First-principles data

Formula, Space group, Method, Remark, Energy of formation [eV/atom]
CaSn2S5, P-1, vdW-DF, doubtful: it includes the strain energy of another functional's geometry, -0.84
ZrNiGe, "P4/nmm, No. 129", DFT (PBEsol), -, -0.83
Sc5Co4Ga, "P4/mmm, No. 123", DFT (r2SCAN), doubtful: it includes the strain energy of another functional's geometry, -0.40
RbScGeBr6, "P312, No. 149", PET-MAD-S 1.6+D3(BJ) (machine-learned potential), -, -1.70